Simulation summary

With r²SCAN+rVV10//rev-vdW-DF2, we obtain for the loss of one H atom from adsorbed CH2NCH to the Ir(111) surface, leaving CHNCH* and H* (remark: the same calculation in rev-vdW-DF2 missed its lab check) an activation barrier relative to the adsorbed reactant of 0.76 eV.
With CCSD(T)//ωB97X-D3(BJ), we obtain for the gas-phase dissociative electron attachment e⁻ + SiH2Et2 → SiHEt2 + H⁻ (remark: not checked against measurements) a thermochemical threshold Eth(0 K) of 3.25 eV.
With ωB97M(2)//PBE0-D3(BJ), we obtain for the gas-phase reaction SeMe(nPr) → SeMe + nPr a ΔH_diss(298 K) of the bond of 264.2 kJ mol⁻¹.
With r2SCAN, we obtain for B at the Σ13 (431)[-111] symmetric tilt grain boundary in bcc Mo (one solute atom per 1.01 nm²) (remark: only its sign was checked against measurements) a solute-induced change in the work of separation per solute atom in the Rice-Wang model, solute staying where cleavage leaves it (negative = embrittling) of 0.58 eV and a change in ideal work of separation per area, solute remaining where cleavage leaves it of 0.09 J m-2.
Calculations on O-site N in β-Ga2O3 (space group C2/m) (threefold (two tetrahedral Ga neighbors) O site, charge -1, no free-carrier scattering, 1e20 defects/cm³) with PBEsol (partly with r²SCAN force constants) + T-matrix and Boltzmann transport (remark: the same calculation in r2SCAN missed its lab check on dopants that give free carriers; the longest shear waves are probably too slow) yield an average phonon-defect scattering rate at 1 THz due to the mass difference only of 6.8e-05 ns⁻¹.
Calculations on a C atom (in CH3; bonded to 3 H, and to Si of the surface; one of 2 alike) of reacted AlMe3 (split into CH3Al (on Co and Si) and 2 × CH3 (on Si)) on pristine CoSi2(111) terminated by a complete Si–Co–Si triple layer (coverage 0.91 per nm²) with r²SCAN on r²SCAN+rVV10 geometries (remark: other products may be lower) yield a ground-state QTAIM charge of C of -0.70 e, a Bader charge on core-ionised C, counting the hole's positive charge of -1.38 e and a Bader electrons gained by the adsorbate upon core-hole creation (overestimates the charge transfer) of 0.45.
With ωB97M-V//r²SCAN+rVV10, we obtain for the reaction O-H* + HfCp2Me2 → O-Hf(C5H5)2Me* + CH4 (HfCp2Me2 = bis(cyclopentadienyl)dimethylhafnium) on amorphous WO3, OH coverage 4.1 nm⁻² (native WOx model) (1.46 nm² cell) (remark: r2SCAN+rVV10 missed its lab check on barriers; a lower path may exist; one patch of a glass that a learned potential made) an apparent activation energy relative to the separated reactants of -0.75 eV.
Calculations on the reaction CH3I* → CH3* + I* on Ni/Si-terminated NiSi(111) with harmonic transition-state theory on RPBE//rev-vdW-DF2 yield a base-10 logarithm of the forward reaction rate constant in s⁻¹ at 200 °C of 4.5, a base-10 logarithm of the forward reaction rate constant in s⁻¹ at 300 °C of 5.9, a base-10 logarithm of the forward reaction rate constant in s⁻¹ at 400 °C of 6.9, a log10 kb (s⁻¹ per site, unit coverages) at 300 °C of -12.2 and a log10 of the reactive sticking probability at 300 °C of -9.2.